a freestanding (110)-oriented ZrO$_2$ thin film 8 cation layers thick, cut from the ferroelectric orthorhombic Pca2_1 phase (polar axis along c, 3 O replaced by NH on each surface per 37 Å² cell) was studied in r2SCAN+rVV10 (remark: not checked against measurements; sensitive to the arrangement of H), where its average cation–NH bond length for NH coordinated to 3 cations on the lower-vacuum-level face equals 2.27 Å, its atoms-in-molecules (AIM) charge averaged over NH species bonded to 3 cations on the face with the lower-lying vacuum level equals -1.22 e, its average cation–NH$_2$ bond length for NH$_2$ coordinated to 2 cations on the lower-vacuum-level face equals 2.44 Å, its atoms-in-molecules (AIM) charge averaged over NH$_2$ species bonded to 2 cations on the face with the lower-lying vacuum level equals -0.69 e, its average bond length of 3-fold coordinated O at the surface with the lower vacuum level equals 2.14 Å and its average Bader charge of O bonded to 3 cations at the surface with the lower vacuum level equals -1.33 e.